formula; functional; result
reaction Ti(N(CH3)2)2Cl* → Ti(N(CH3)2)2* + Cl* on N/Ti-terminated TiN(100); rev-vdW-DF2; "d(Ti–Cl) at the transition state for the bond being cleaved 3.46 Å; imaginary frequency of the transition state (magnitude, rigid slab) 84 cm⁻¹; net Bader charge on the adsorbate in the activated complex -0.52 e; zero-point vibrational energy correction to the forward reaction barrier -0.03 eV"
elementary step Ti(N(CH3)2)2Cl2* + AlCl2* → Ti(N(CH3)2)2Cl* + AlCl3* over the Al-terminated (110) surface of γ-TiAl; rev-vdW-DF2; "d(Ti–Cl) at the transition state for the bond being cleaved 3.30 Å; d(Cl–Al) at the transition state for the incipient bond 2.35 Å; imaginary frequency of the transition state (magnitude, rigid slab) 61 cm⁻¹; net Bader charge on the adsorbate in the activated complex -2.30 e; zero-point vibrational energy correction to the forward reaction barrier -0.02 eV"
reaction TiCl4* + AlCl2* → AlCl3* + TiCl3* on the Al-terminated Al3Ti(110) surface; rev-vdW-DF2; "d(Ti–Cl) at the transition state for the bond being cleaved 3.44 Å; d(Cl–Al) at the transition state for the incipient bond 2.31 Å; imaginary frequency of the transition state (magnitude, rigid slab) 19 cm⁻¹; net Bader charge on the adsorbate in the activated complex -2.24 e; zero-point vibrational energy correction to the forward reaction barrier -0.01 eV"
reaction Ti(N(CH3)2)Cl2* → Ti(N(CH3)2)Cl* + Cl* on Si-terminated C54-TiSi2(111); rev-vdW-DF2; "d(Ti–Cl) at the transition state for the bond being cleaved 3.05 Å; imaginary frequency of the transition state (magnitude, rigid slab) 55 cm⁻¹; net Bader charge on the adsorbate in the activated complex -0.58 e; zero-point vibrational energy correction to the forward reaction barrier -0.01 eV"